First-principles data

InSr in #139 by DFT (r2SCAN) → states at the Fermi level per eV per atom of its element (Sr 4d) 0.34, states at the Fermi level per eV per atom of its element (In 5s) 0.032, states at the Fermi level per eV per atom of its element (In 5p) 0.53